Calculated properties

formula & space group & theory & result \\
\hline
RbKHgO₂ & Cmcm & MACE-MPA-0 (machine-learned potential) & Voigt–Reuss–Hill shear modulus 14.17 GPa; Young's modulus E in the Hill approximation 36.72 GPa; maximum zone-centre vibrational frequency of the computational cell 615.4 cm^-1; mixing enthalpy with respect to I4/mmm K₂HgO₂ and I4/mmm Rb₂HgO₂ 6.132 meV atom⁻¹; Poisson's ratio (Voigt–Reuss–Hill average) 0.296; longitudinal sound velocity vl (polycrystalline) 3.164 km s⁻¹ \\
Pd₆Si₂Ge & P6̄ & PET-OMAD-S (machine-learned potential) & Voigt–Reuss–Hill shear modulus 56.70 GPa; Young's modulus E in the Hill approximation 154.0 GPa; maximum zone-centre vibrational frequency of the computational cell 373.1 cm^-1; mixing enthalpy with respect to P6̄2m Pd₂Ge and P6̄2m Pd₂Si -11.85 meV atom⁻¹; Poisson's ratio (Voigt–Reuss–Hill average) 0.358; longitudinal sound velocity vl (polycrystalline) 5.062 km s⁻¹ \\
Fe₂Ni₃ & Immm & EAM (force field) & Voigt–Reuss–Hill shear modulus 57.84 GPa; Young's modulus E in the Hill approximation 153.3 GPa; Poisson's ratio (Voigt–Reuss–Hill average) 0.326; longitudinal sound velocity vl (polycrystalline) 5.124 km s⁻¹; aggregate shear-wave velocity VS 2.605 km s⁻¹; Debye characteristic temperature from elastic data 388.3 K \\
W₂MoCrC₄ & Pmm2 & SevenNet-0 (machine-learned potential) & Voigt–Reuss–Hill shear modulus 107.4 GPa; Young's modulus E in the Hill approximation 289.5 GPa; Poisson's ratio (Voigt–Reuss–Hill average) 0.348 \\
Cs3RbBa4I12 & Pm & PET-MAD-S 1.6 (machine-learned potential) & Voigt–Reuss–Hill shear modulus 5.41 GPa; Young's modulus E in the Hill approximation 14.04 GPa; maximum zone-centre vibrational frequency of the computational cell 124.5 cm^-1; mixing enthalpy with respect to Pnma CsBaI₃ and Pnma RbBaI₃ 0.290 meV atom⁻¹; Poisson's ratio (Voigt–Reuss–Hill average) 0.298; longitudinal sound velocity vl (polycrystalline) 2.095 km s⁻¹ \\
GaB₅Sb₃As₃ & Cm & MACE-MPA-0 (machine-learned potential) & Voigt–Reuss–Hill shear modulus 41.07 GPa; Young's modulus E in the Hill approximation 108.7 GPa; maximum zone-centre vibrational frequency of the computational cell 497.1 cm^-1; mixing enthalpy with respect to Cm GaB₅As₆ and Cm GaB₅Sb₆ 57.25 meV atom⁻¹; Poisson's ratio (Voigt–Reuss–Hill average) 0.323; calculated Vickers hardness (empirical relation) 6.201 GPa \\
RuMnO4 & Cmmm & MACE-MPA-0 (machine-learned potential) & Voigt–Reuss–Hill shear modulus 36.06 GPa; Young's modulus E in the Hill approximation 97.00 GPa; Poisson's ratio (Voigt–Reuss–Hill average) 0.345; longitudinal sound velocity vl (polycrystalline) 5.237 km s⁻¹; aggregate shear-wave velocity VS 2.547 km s⁻¹; Debye characteristic temperature from elastic data 383.7 K \\
Ba2SrTi3O9 & P-3m1 & rigid-ion Morse (force field) & Voigt–Reuss–Hill shear modulus 89.56 GPa; Young's modulus E in the Hill approximation 227.4 GPa; maximum zone-centre vibrational frequency of the computational cell 760.0 cm^-1; Poisson's ratio (Voigt–Reuss–Hill average) 0.270; longitudinal sound velocity vl (polycrystalline) 7.045 km s⁻¹; aggregate shear-wave velocity VS 3.957 km s⁻¹ \\
ReMoWO₉ & P3m1 & MACE-MPA-0 (machine-learned potential) & Voigt–Reuss–Hill shear modulus 77.79 GPa; Young's modulus E in the Hill approximation 201.2 GPa; maximum zone-centre vibrational frequency of the computational cell 961.0 cm^-1; Poisson's ratio (Voigt–Reuss–Hill average) 0.293; longitudinal sound velocity vl (polycrystalline) 6.676 km s⁻¹; aggregate shear-wave velocity VS 3.611 km s⁻¹ \\
TiWAlC & P3̄m1 & PET-OMat-S (machine-learned potential) & Voigt–Reuss–Hill shear modulus 109.1 GPa; Young's modulus E in the Hill approximation 266.3 GPa; c11 286.6 GPa; c12 70.18 GPa; c13 102.7 GPa; c33 311.5 GPa \\
Au₂CuSn₃ & P3̄m1 & PET-MAD-S 1.6 (machine-learned potential) & Voigt–Reuss–Hill shear modulus 23.36 GPa; Young's modulus E in the Hill approximation 63.93 GPa; c11 107.2 GPa; c12 73.14 GPa; c13 55.56 GPa; c33 148.2 GPa \\
In₂Ga₃P₅ & R3m & PET-OMAD-S+D3(BJ) (machine-learned potential) & Voigt–Reuss–Hill shear modulus 36.51 GPa; Young's modulus E in the Hill approximation 94.54 GPa; c11 130.8 GPa; c12 50.94 GPa; c13 44.35 GPa; c33 150.6 GPa \\